Within r²SCAN, Rh4Sb4Sr3 (I-43m, No. 217) is found to have an optical absorption per unit volume of a small spherical particle in water between 400 and 700 nm of 19 μm²/μm³ and an optical absorption per unit volume of a small spherical particle in water between 700 and 1350 nm of 6.5 μm²/μm³.